diffusion of the pair of substitutional S and a vacancy on Al sites along the Σ5 (310)[001] symmetric tilt grain boundary in θ-CuAl2 by r2SCAN meta-GGA (remark: not checked against measurements) → energy change on moving the defect from bulk CuAl₂ to the boundary (negative if energetically favourable) -1.62 eV